Hf₂WPt (Fm-3m) / DFT (r2SCAN) / ρ: 17.05 g/cm3 / mean nearest-neighbor separation: 2.855 Å / cell length a: 6.594 Å / ⟨d⟩ from the W site to its 8 NNs: 2.855 Å
RbIF2 (P63/mmc) / hybrid DFT (HSE06) / ρ: 3.477 g/cm3 / mean nearest-neighbor separation: 2.298 Å / cell length a: 4.652 Å / ⟨d⟩ from the Rb site to its 6 NNs: 2.900 Å